Calculated properties

DFT-r2SCAN gives N at the Σ7 (321) symmetric tilt boundary with a [-111] tilt axis in bcc tungsten (interstitial segregant, 1.06 atoms/nm² of boundary) a minimum N-W distance of 2.03 Å, a Bader-analysis charge state of the nitrogen solute (negative = electrons gained) of -1.53 e and a grain boundary expansion relative to the clean boundary, measured along the boundary normal of 0.04 Å.